HfTaMo6 [Amm2] by r2SCAN -> average volume of hafnium atoms by Bader partitioning 13.3 Å³, average volume of tantalum atoms by Bader partitioning 15.6 Å³, average volume of molybdenum atoms by Bader partitioning 17.0 Å³
Nb3Rh2Pt3 [Pmmm, No. 47] by r2SCAN -> average volume of niobium atoms by Bader partitioning 12.8 Å³, average volume of rhodium atoms by Bader partitioning 16.0 Å³, average volume of platinum atoms by Bader partitioning 18.0 Å³
Sc2VPd9 [P4/mmm, No. 123] by r2SCAN -> average volume of scandium atoms by Bader partitioning 9.9 Å³, average volume of vanadium atoms by Bader partitioning 10.2 Å³, average volume of palladium atoms by Bader partitioning 17.1 Å³
dichromium boride (Cr2B) [C2/m, No. 12] by r2SCAN -> average volume of chromium atoms by Bader partitioning 9.7 Å³, average volume of boron atoms by Bader partitioning 8.6 Å³